DFT results

| formula | case | functional | remark | transition level above valence band of monoclinic HfO2 (+2/0) [eV] |
|---|---|---|---|---|
| a regular Si atom (as a self-trapping site) near the interface of monoclinic HfO2(001) on amorphous SiO2 | 0.6 Å into the amorphous SiO2 from interface 1, at a site bonded to 4 O | TASK | one site in one model; the carrier is trapped on other atoms nearby; the same calculation in HSE06 missed its lab check | 0.37 |